First-principles data

compound, space group, system, theory, remark, energy of formation [eV per atom]
monoclinic KAgO2, C2/m, -, r2SCAN, -, -0.81
monoclinic ZnAsP, Cm, -, PBEsol, -, 0.16
tetragonal TaSiP, P4/nmm, -, HSE06, -, -0.72
hexagonal AlAgZn, P-6m2, -, vdW-DF3-opt2, -, 0.09
Nb5Mo, P4/mmm, -, HSE06, -, -0.05
orthorhombic TaTiB4, Pmmm, 1/1 SL, RPA@r2SCAN, -, -0.89
rhombohedral ordered Sn0.3Ge0.7, R3m, -, r2SCAN+rVV10, -, 0.09
rhombohedral LiGaH, R-3m, -, WC, -, -0.24
orthorhombic KNbSe3, Amm2, -, LDA, -, -0.80
tetragonal Ni2AuCd, P4/mmm, -, RPA@r2SCAN, -, 0.00
Rb2NaRhI5Br, Cm, -, PBEsol, -, -1.15
orthorhombic MoCu, Pmmn, -, SCAN+rVV10, doubtful: it includes the strain energy of another functional's geometry, 0.26